Calculated properties

With HSE06, we obtain for a Ga dangling bond (backed by three As) near the interface of HfO2 on GaAs(110) (1.0 Å into the GaAs from interface 2, the lower (110) face of GaAs against HfO2, total charge 0, reaction: Ga• + H2O → Ga-OH + H) (remark: one path at one site in one model; the dangling bond's spin starts on another atom; the released atom ends up bonded, not free; the reactants have a lower arrangement; not checked against measurements) an initial-state energy on the reaction path, measured from the bare neutral dangling bond and isolated H$_2$O of 0.18 eV.

Calculations on a Ge dangling bond (backed by two Si and one Ge) near the interface of SiO2 on relaxed Si0.5Ge0.5(001) (0.5 Å into the Si0.5Ge0.5 from interface 2, total charge 0, reaction: Ge• + H2O → Ge-OH + H) with RPBE (remark: one path at one site in one model; the released atom ends up bonded, not free; not checked against measurements) yield an initial-state energy on the reaction path, measured from the bare neutral dangling bond and isolated H$_2$O of 0.38 eV, a transition-state energy relative to the isolated neutral dangling bond and gas-phase H$_2$O of 1.48 eV and an energy of the final state with respect to the neutral dangling bond plus free H$_2$O of 0.77 eV.

With HSE06, we obtain for a Si dangling bond (backed by two Si and one O) near the interface of HfO2/SiO2 on Si(001) (model 2) (0.5 Å into the Si from interface 1, the upper (001) face of Si against SiO2, total charge 0, reaction: Si• + H2O → Si-OH + H) (remark: one path at one site in one model; the released atom ends up bonded, not free; not checked against measurements) an initial-state energy on the reaction path, measured from the bare neutral dangling bond and isolated H$_2$O of -0.15 eV, a transition-state energy relative to the isolated neutral dangling bond and gas-phase H$_2$O of 0.28 eV and an energy of the final state with respect to the neutral dangling bond plus free H$_2$O of -1.78 eV.

With HSE06, we obtain for the Ge_2Si≡Ge• defect near the interface of SiO$_2$ on unstrained Si$_{0.25}$Ge$_{0.75}$(001) (0.5 Å into the Si0.25Ge0.75 from interface 2, total charge 0, reaction: Ge• + H2O → Ge-OH + H) (remark: one path at one site in one model; the released atom ends up bonded, not free; an end point may not be fully relaxed; not checked against measurements) an initial-state energy on the reaction path, measured from the bare neutral dangling bond and isolated H$_2$O of -0.11 eV.